Calculated properties

alpha-LiAlO2, -1.5% uniaxial strain along [0001] / GGA-PBE / a-axis length 2.828 angstrom / unit-cell parameter c 14.12 angstrom / density ρ 3.358 g/cm^3 / average nearest-neighbour interatomic distance 1.971 angstrom / shortest Al–X distance (X in the first shell) 1.927 angstrom / longest center-to-vertex distance in the Al coordination polyhedron 1.927 angstrom; vs observed: unstrained LiAlO2 (α, R-3m): a = 2.799, c = 14.18 Å, density = 3.41 g/cm³
Ga6P3As2Sb [Cm], +1% biaxial strain in the (010) plane / PBE0@PBE / calculated minimum vertical band gap 1.536 eV
FeCo2PdB4 [Pm] / PET-OMat-S (machine-learned potential) / mean atomic volume 8.5 Å^3/atom
PbHgTe2 [R3m], +1.2% biaxial strain in the (0001) plane / r2SCAN+D3(BJ) / mean atomic volume 38.7 Å^3/atom
Ag5PS4 [Cmc21] / GGA-PBEsol / density ρ 5.982 g/cm^3 / average nearest-neighbour interatomic distance 2.343 angstrom / a-axis length 7.429 angstrom / lattice constant b 11.75 angstrom / unit-cell parameter c 8.888 angstrom / average distance from the P site to its 3 nearest neighbors 2.151 angstrom
Li2CuCl3 [P-3m1], at 3 GPa / PW91 / calculated Eg 2.47 eV
Cd2SSe [P-4m2] / GGA-PBEsol / a-axis length 4.204 angstrom / unit-cell parameter c 5.943 angstrom / density ρ 5.311 g/cm^3 / average nearest-neighbour interatomic distance 2.554 angstrom
P2Se5 [Fdd2], -2.4% biaxial strain in the (100) plane / PBE+rVV10L / electron effective mass m* 0.57 mₑ